Calculated properties

DFT (PBEsol) predicts that Fe2Pd6CuAg [Cm, no. 8] has a density of 10.97 g/cc, an average nearest-neighbor distance of 2.617 Å, a lattice parameter a of 11.27 Å, a lattice parameter b of 2.747 Å, a unit-cell parameter c of 9.128 Å and a β (conventional cell) of 99.36 deg.
r2SCAN meta-GGA predicts that CuAgZnGeSe4 [C2, no. 5] has a mixing energy relative to Ag2ZnGeSe4 and Cu2ZnGeSe4 in the I-42m structure of 7.713 meV per atom.